Simulation summary

BaHf(BO3)2 (R-3) was studied in DFT-r2SCAN, where its B0 equals 100 GPa.

Within DFT-r2SCAN, tetragonal BiOBr (P4/nmm) is found to have an electronic dielectric constant of 5.70, a lowest Γ-point optical vibrational wavenumber of 53 cm⁻¹, a maximum zone-center phonon frequency with LO-TO splitting of 522 cm⁻¹ and a mean wavenumber of the polar vibrational modes of 57 cm⁻¹.

Within DFT-r2SCAN, Pt4Zn5Ge3 (P-42m) is found to have a net magnetic moment μ of 0.00 μB/atom.

Within r2SCAN, averaged at 300 K, MnS (P6_3/mmc) is found to have a direction-averaged hole mass of 0.46 m_0.